Computed values

ordered W₀.₅Mo₀.₅S₁.₅Se₀.₅, substitutional antimony on the selenium site in a sheet, on 1 of 6 sublattice sites; r²SCAN+rVV10+SOC; substitution energy E_sub: 2.2 eV
AgCu₂PS₄ (Pmn2₁, No. 31), substitutional platinum on the copper site, on 1 of 8 sublattice sites; HSE06; calculated highest occupied to lowest unoccupied eigenvalue gap: 1.095 eV; total spin moment per cell: 1 μ_B; max. atomic spin moment ms: 0.430 μ_B
Ti₂Pt₂InBi (I4̄2d, No. 122); r2SCAN; calculated band gap: 0.9 eV
In3Ga3S8 (Imm2), neutral S vacancy (site 2 of 4), 28-atom cell; HSE06; density of states within about 0.4 eV of the Fermi energy: 0.162 states/eV per atom
Rb2SeBr4 (I4/mmm), S substituting for Br, 1 in 16; r2SCAN; substitution energy E_sub: 1.3 eV
Sr₂SnO₄ (P4₂/ncm, No. 138), substitutional cadmium on the strontium site, on 1 of 8 sublattice sites; PBEsol; substitution energy E_sub: 4.2 eV
WAl, slab model of the (001) surface, about 11 Å thick, with gallium in place of the outermost aluminum; MS-B86bl (remark: doubtful); density of states within about 0.2 eV of the Fermi energy: 0.540 states/eV per atom
BaV₂CoO₈ (P3̄, No. 147); LDA; density of states within about 0.4 eV of the Fermi energy: 0.410 states/eV per atom; spin polarization near the Fermi level: -57.74 %; max. atomic spin moment ms: 0.689 μ_B
TiPdNiSn (F4̄3m, No. 216), (110) slab, 11.0 Å thick film; LDA; density of states within about 0.2 eV of the Fermi energy: 0.929 states/eV per atom
BaTeSe (Imm2, No. 44), neutral selenium vacancy (next to 2 Te), 36 atoms per supercell; PBEsol (remark: doubtful: it relaxed to a cell whose proportions differ from the given one's by over 8%); density of states within about 0.4 eV of the Fermi energy: 0.158 states/eV per atom
Hf₂SnS₂Se₄ (P3m1, No. 156); r²SCAN+D3(BJ)-ATM; calculated max. energy gap near EF: 0.693 eV; calculated highest occupied to lowest unoccupied eigenvalue gap: 0.693 eV
ThPtIn (P-62m), (10-10) surface, 13.0 Å film; r²SCAN+SOC; density of states within about 0.2 eV of the Fermi energy: 0.652 states/eV per atom
La₂PtAs₂ (P6₃/mmc, No. 194), substitutional bismuth on the arsenic site (6-fold site), on 1 of 12 sublattice sites; r2SCAN; substitution energy E_sub: 1.3 eV
Sc₄Co₃Zn (P4/mmm, No. 123), substitutional silver on the zinc site, on 1 of 4 sublattice sites; PET-OMat-S (machine-learned potential); substitution energy E_sub: 0.1 eV
Sc₃Cu₂Ga₉ (C2/m, No. 12), substitutional yttrium on the scandium site (next to 2 Cu and 10 Ga), on 1 of 6 sublattice sites; HISS; density of states within about 0.4 eV of the Fermi energy: 0.272 states/eV per atom
HfZr₂ZnO (Cmc2₁, No. 36); r2SCAN; bulk modulus K: 149 GPa
La4Pt3Zn (Pmm2), Hg substituting for Zn, 1 in 4; HSE06; substitution energy E_sub: -0.3 eV
Pt₂NiZn (I4/mmm, No. 139), (100) slab, 5.8 Å thick film; PBEsol; E_surf: 2.1 J/m²
MoNi₂, slab model of the (001) surface, about 11 Å thick, with cobalt in place of the outermost nickel; LDA; WF: 4.2 eV
Nb₄Ru₅Zn (P4/mmm, No. 123); r2SCAN; unit-cell edge length a: 3.155 Å; c lattice constant: 15.39 Å
chalcopyrite MgSnSb₂, substitutional indium on the magnesium site, on 1 of 10 sublattice sites; r²SCAN+rVV10 (remark: doubtful: it includes the strain energy of another functional's geometry); substitution energy E_sub: 0.8 eV
K3HWOS4 (Pmn21), Nb substituting for W, 1 in 4; HSE06; calculated max. energy gap near EF: 2.706 eV; calculated highest occupied to lowest unoccupied eigenvalue gap: 0.694 eV; total spin moment per cell: 1 μ_B; max. atomic spin moment ms: 0.236 μ_B
Ag₂ZnGeSe₄ (C2, No. 5); r2SCAN; cell volume per atom: 25 Å³/atom
Hf₃Te₂ (I4/mmm, No. 139), substitutional cadmium on the hafnium site (10-fold site), on 1 of 15 sublattice sites; rev-vdW-DF2; density of states within about 0.4 eV of the Fermi energy: 0.559 states/eV per atom